First-principles data

According to r2SCAN+U, FeB3O6 (space group R-3c) has a magnetic moment per atom of 0.00 μB per atom. At the DFT (r2SCAN) level, RbAuF4 (space group C2/m) shows a magnetic moment per atom of 0.00 μB per atom. At the DFT (r2SCAN) level, Sc2Tl (space group P63/mmc) shows a magnetic moment per atom of 0.33 μB per atom. At the r2SCAN+rVV10 level, Li2PtS3 (space group P-31m) shows a magnetic moment per atom of 0.00 μB per atom. At the hybrid DFT (HSE06) level, LaYO3 (space group P3m1) shows a magnetic moment per atom of 0.00 μB per atom. At the DFT (r2SCAN) level, NaCdIn (space group P-6m2) shows a magnetic moment per atom of 0.00 μB per atom. According to r2SCAN+rVV10, Tl2C15F2 (space group P321) has a magnetic moment per atom of 0.00 μB per atom. According to hybrid DFT (HSE06), SrTiN2 (space group P4/nmm) has a magnetic moment per atom of 0.00 μB per atom. According to DFT (r2SCAN), PtCu2Te (space group I-4) has a magnetic moment per atom of 0.00 μB per atom. At the DFT (r2SCAN) level, KInI4 (space group I-4) shows a magnetic moment per atom of 0.00 μB per atom. At the DFT-PBE level, KFeOF2 (space group P4/mmm) shows a magnetic moment per atom of 0.00 μB per atom. According to DFT (r2SCAN), ScBeAl2 (space group Cmcm) has a magnetic moment per atom of 0.00 μB per atom.